First-principles data

substrate-free Hf0.5Zr0.5O2 film with a thickness of 6 cation layers, cut parallel to the (011) plane of the polar Pca21 crystal, polar c axis, layer-by-layer Hf/Zr ordering, coverage of 3 H2O on each face with 1 H⁺ relocated from the positive to the negative face, both per 37 Å²
functional: r2SCAN+rVV10
remark: not checked against measurements
surface stress along the cell's 5.25 Å edge (positive if tensile): -0.71 N/m
surface stress perpendicular to the cell's 5.25 Å edge (positive if tensile): 1.16 N/m
magnitude of the shear surface stress along the cell's 5.25 Å edge: 0.00 N/m

slab model of the monoclinic HfO2 (110) surface (P21/c, free-standing, 8 cation layers), double-sided H2O adsorption, 2 per side per 38 Å² cell
functional: r2SCAN+rVV10
remark: not checked against measurements
surface stress along the cell's 5.25 Å edge (positive if tensile): -0.42 N/m
surface stress perpendicular to the cell's 5.25 Å edge (positive if tensile): 0.83 N/m
magnitude of the shear surface stress along the cell's 5.25 Å edge: 0.01 N/m